When orthorhombic Mg4ScZr [No. 47] is calculated with r2SCAN meta-GGA, the formation energy is 0.0 eV per atom.
We ran r2SCAN meta-GGA on rhombohedral Ba3Ga2Pd7 [No. 166] and found that its formation energy is -0.7 eV per atom.
When LaPdSb [F-43m] is calculated with r²SCAN+rVV10, the formation energy is -1.2 eV per atom.
We ran r²SCAN+rVV10 on tetragonal AsEu2Rb2Sb [No. 99] and found that its formation energy is -0.9 eV per atom.